Computed values

Task: estimate the RPA, on RPBE's structures result for the (0001) face of intermetallic Mg12Zn7Al2 in No. 147 (sites: 1).
Answer: E_ads(Cl) from the RPA -1.90 eV, OH adsorption energy E_ads calculated within the random-phase approximation (RPA) -1.77 eV and RPA adsorption energy of Cl relative to that of OH -0.13 eV